[ωB97M-V//ωB97X-D3(BJ)] gas-phase dissociative electron attachment e⁻ + MoCp(CO)2(NO) → MoCp(CO)(NO)⁻ + CO (remark: not checked against measurements): thermochemical threshold energy at 0 K = 0.51 eV
[HISS + transition-state theory with r2SCAN prefactors] an O vacancy in amorphous In-Ga-Zn oxide (In:Ga:Zn = 1:2:1), 171-atom sample no. 1 (remark: a learned potential made the glass; not checked against measurements): activation energy of the defect's diffusivity (charge +2, 100 to 400 °C) = 1.48 eV, log10 of the diffusivity's Arrhenius prefactor in cm²/s (charge +2, 100 to 400 °C) = -1.1
[ωB97M-V//ωB97X-D3(BJ)] protolytic cleavage of a ligand from TiF4 by CH3CH(CH3)OH yielding Ti(CH3CH(CH3)O)F3 and HF in the gas phase (remark: this method missed its lab check on activation energies; the saddle lies below the separated products): activation enthalpy at 298 K (from separated reactants, singlet path) = 13.0 kJ/mol
[PBEsol + transition-state theory with r2SCAN vibrations] Al adatom on Al-terminated D023 Al3Zr(001), ideal cut, lowest-energy termination (remark: the same calculation in r2SCAN missed its lab check on pure metals' adatoms; this ideal face wouldn't be stable in equilibrium): log10 of the defect's own diffusion coefficient in cm²/s at 300 °C = -7.9, log10 of the surface mass-transport diffusivity δD in cm³/s at 100 °C (stoichiometric crystal) = -21.8, log10 of the surface mass-transport diffusivity δD in cm³/s at 300 °C (stoichiometric crystal) = -17.9, log10 of the surface mass-transport diffusivity δD in cm³/s at 400 °C (stoichiometric crystal) = -16.8
[RPBE//rev-vdW-DF2] CH3CH(CH3)NC(CH3)NC(CH2)CH3* → CH3CH(CH2)NC(CH3)NC(CH2)CH3* + H* on Cu(111) (remark: not checked against measurements): reaction energy (each species adsorbed separately) = 0.96 eV
[r2SCAN+rVV10] AlCl3 adsorbed on GaN(10-10) carrying a single NH2 on every top-layer Ga and a single H on every top-layer N, coverage 1.01 per nm², intact (remark: not checked against measurements): adsorption energy (against half a free Al2Cl6 molecule) = -2.11 eV
[r2SCAN+rVV10] ZrCp(NMe2)3 adsorbed on hydroxylated hexagonal La2O3(0001), with 10.0 OH per nm², coverage 0.83 per nm², intact (remark: one of several forms of this termination; the surface is metastable, as it has a lower form): net Bader charge on the adsorbate = -0.04 e, vacuum level shift on adsorption = 0.56 eV
[HSE] tetragonal (P42/nmc) Hf0.5Zr0.5O2 with Cd on 3.12% of the cation sites and compensating vacancies on 1.56% of the O sites, stress-free, one quasi-random Zr16Hf15CdO63 cell (remark: not checked against measurements): shortest edge of the pseudocubic cell = 5.077 Å, middle edge of the pseudocubic cell = 5.078 Å, longest edge of the pseudocubic cell = 5.191 Å
[r²SCAN] TiN (space group Fm-3m, No. 225), under a constant hydrostatic tension of 2 GPa, in shear on (110) along [1-10], other stresses relaxed, stress and strain counted from the hydrostatic state (remark: past the first instability in r2SCAN): shortest Ti-N distance (among the unstrained crystal's neighbours, at the highest stress) = 2 Å, longest Ti-N distance (among the unstrained crystal's neighbours, at the highest stress) = 2.43 Å
[optB88-vdW//rev-vdW-DF2] VO3 (space group C2/m, No. 12) (remark: not checked against measurements; has imaginary modes; open d shells are described poorly without a U): harmonic free energy of formation at 200 °C (from solid V and O2 gas at 1 bar) = -1.825 eV/atom, harmonic free energy of formation at 300 °C (from solid V and O2 gas at 1 bar) = -1.762 eV/atom, harmonic free energy of formation at 400 °C (from solid V and O2 gas at 1 bar) = -1.700 eV/atom
[r²SCAN] α-Si3N4 (space group P31c), Pb on Si's site, on the 6c site with 4 N neighbours at a mean 1.74 Å: Bader charge of the Pb atom (defect charge 0) = 1.84 e, Bader charge of the Pb atom (defect charge -2) = 1.15 e
[rev-vdW-DF2] CH adlayer on the Si/Ti-terminated C54-TiSi2(131) surface (a < b < c), 1.11 nm² cell (remark: not checked against measurements): mean formation energy per adsorbate (0.9 per nm², against CH4(g) and H2(g)) = 0.79 eV, mean formation energy per adsorbate (3.6 per nm², against CH4(g) and H2(g)) = 0.85 eV, mean formation energy per adsorbate (5.4 per nm², against CH4(g) and H2(g)) = 0.91 eV, mean formation energy per adsorbate (7.2 per nm², against CH4(g) and H2(g)) = 0.98 eV, mean formation energy per adsorbate (9.0 per nm², against CH4(g) and H2(g)) = 1.10 eV
[r2SCAN+rVV10] F* on clean Al(111), coverage 0.91 per nm² (remark: some Bader basins are ill defined): net Bader charge on the adsorbate = -0.91 e
[r²SCAN] zinc-blende GaSb (space group F-43m), Si on Sb's site, charge -1: distance from Si to Ga (the 4 nearest Ga) = 2.43 Å, stretching force constant between Si and Ga (the 4 nearest Ga) = 6.3 eV/Å²
[PBE0-D3(BJ)//ωB97X-D3(BJ)] the gas-phase ion-pair formation e⁻ + GeF4(thf) → GeF4⁻ + THF⁺ + e⁻, thf: tetrahydrofuran (remark: not checked against measurements): thermochemical threshold energy at 0 K = 8.09 eV
[ωB97M-V/SMD//B3LYP-D4] intermediate in the aqueous cleavage of the Si-C bond of Si(OH)3-C2H5 (a cluster model of a low-k film, as made or after a plasma) by OH⁻, 3 further explicit waters, etchant at 1 mol/L, associative path; at this point: adduct: Si-C Wiberg bond order (bond to the leaving group) = 0.74, intrinsic atomic orbital charge on the central Si = 1.76 e, intrinsic atomic orbital charge on the leaving C = -0.71 e
[HSE] alpha-Al2O3, Si_Al–H_i complex, charge +1, spin 1/2, about C1 symmetry, nucleus: O with 4 Al at 1.87 to 1.97 Å and 1 H at 2.01 Å, 2.01 Å from the atom with the most spin (remark: this charge is never the stable one): principal ¹⁷O hyperfine value (smallest in size) = -32.2 MHz, principal ¹⁷O hyperfine value (middle in size) = -32.3 MHz, principal ¹⁷O hyperfine value (largest in size) = -62.4 MHz, core-polarization part of the isotropic ¹⁷O hyperfine coupling = 7.46 MHz
[r2SCAN-D4/SMD//B3LYP-D4] aqueous-phase acidic hydrolysis of the silicon–nitrogen bond by H3O⁺ in silicon nitride modeled as the Si(NH2)2F-NH2 cluster, 3 further explicit waters, etchant at 1 mol/L, associative path (remark: this method missed its lab check; the change with temperature is unreliable; ωB97M-V's Si-N barriers are far below those from measured etch rates): log10 of the Eyring rate per bond in s⁻¹ (80 °C, 1 mol/L of etchant) = 6.6, log10 of the Eyring rate per bond in s⁻¹ (160 °C, 1 mol/L of etchant) = 7.7
[optB88-vdW//rev-vdW-DF2] the reaction NbI2* → NbI* + I* on Si-terminated NbSi2(10-12) (remark: this method puts whole depositions too far uphill; the surface itself rearranges): reaction energy (each species adsorbed separately) = 0.14 eV
[r2SCAN + T-matrix and Boltzmann transport] ZnInGaO4 (space group R3m, No. 160), Zr_Ga, ordered model, charge +1, no free-carrier scattering, 1e20 defects/cm³ (remark: this method missed its lab check on dopants that give free carriers; the real, disordered material conducts heat much less well): mean phonon-defect scattering rate from the mass change alone (0.5 THz) = 0.00054 ns⁻¹, mean phonon-defect scattering rate from the mass change alone (1 THz) = 0.0087 ns⁻¹, mean phonon-defect scattering rate from the mass change alone (1.5 THz) = 0.048 ns⁻¹, mean phonon-defect scattering rate from the mass change alone (2 THz) = 0.15 ns⁻¹, mean phonon-defect scattering rate from the mass change alone (3 THz) = 0.33 ns⁻¹, mean phonon-defect scattering rate from the mass change alone (4 THz) = 3.1 ns⁻¹
[rev-vdW-DF2] Al(N(CH3)2)(CH3) adsorbed on Mo(111) (remark: this method missed its lab check): formation energy (against Al(s), CH4(g), NH3(g) and H2(g)) = -0.71 eV
[ωB97X-D3(BJ)] gas-phase reaction HfI4 + cyclo[CH2SiH2CH2SiH2] → Hf(CH2SiH2CH2SiH2I)I3, second reactant: a molecular model of a carbosilane ring of two Si; surface modeled: a low-k organosilicate (remark: the new group bends back onto the metal, which a surface may not allow; the bond is only partly broken in the product): Hf-I distance (broken bond, in the product) = 3.05 Å, Hf-I Mayer bond order (broken bond, in the product) = 0.40, Hf-C distance (new bond in the product) = 2.19 Å, Hf-C Mayer bond order (new bond in the product) = 1.03, Si-I distance (new bond in the product) = 2.47 Å, Si-I Mayer bond order (new bond in the product) = 0.99
[DD-PBE0 on HSE06 geometries] β-Ga2O3 (space group C2/m), C on O's site next to interstitial H, charge 0, spin 1/2, on the O site with 3 Ga at a mean 1.91 Å, about Cs symmetry, nucleus: O with 3 Ga at 1.83 to 1.97 Å, 3.03 Å from the atom with the most spin, mean of 2 alike (remark: this charge is never the stable one): isotropic ¹⁷O hyperfine coupling a = -20.3 MHz, axial ¹⁷O hyperfine coupling b (A∥ = a + 2b) = -7.26 MHz, quadrupole coupling eQVzz/h of ¹⁷O = 5.50 MHz, net spin on the atom (in its Voronoi cell) = 0.044 electrons
[r2SCAN-D4/SMD//B3LYP-D4] Ge–O scission by HF2⁻(aq) in the Ge(OH)3-OSiH3 cluster representing the oxide of SiGe, 3 further explicit waters, etchant at 1 mol/L, associative path (remark: this method missed its lab check): Gibbs energy of the reactant complex relative to the separated reactants (25 °C) = 2.5 kJ/mol, Gibbs energy of the first transition state relative to the separated reactants (Ge-F forms, 25 °C) = 17.8 kJ/mol, Gibbs energy of the intermediate relative to the separated reactants (adduct, 25 °C) = -5.2 kJ/mol, Gibbs energy of the second transition state relative to the separated reactants (Ge-O breaks and H transfer, 25 °C) = 24.0 kJ/mol, Gibbs energy of the product complex relative to the separated reactants (25 °C) = -18.7 kJ/mol